First-principles data

crystal  system  theory  rise of the fragment of 1 Al and 1 Cl (at 13.66 fs) [Å]  rise of the fragment of 1 Al and 1 Cl (at 27.33 fs) [Å]  rise of the fragment of 1 Al and 1 Cl (at 40.22 fs) [Å]  rise of the fragment of 1 Al and 1 Cl (at 59.1 fs) [Å]  rise of the fragment of 1 Al and 1 Cl (at 74.43 fs) [Å]  rise of the fragment of 1 Al and 1 Cl (at 94.52 fs) [Å]
initially bare Al(100), then modified (added Cl: 12.6 per nm²)  recoil ejection of AlCl from the surface, kick along the outward normal to the group fragment of 1 Al and 1 Cl as a whole with ligands that it shared with its neighbours, which has 4 Al-Al and 1 Cl-Al bonds to the surface and whose Al lies 3.74 Å below the highest atom, 1.27 nm² cell at 0 K, one trajectory after a recoil of 5.922 eV  r2SCAN molecular dynamics  0.57  1.07  1.50  2.07  2.50  3.04